r2SCAN+U gives the MnRh2O4 (111) surface (space group Fd-3m, No. 227) (remark: may be polar) a surface energy σ of 1.6 J m⁻².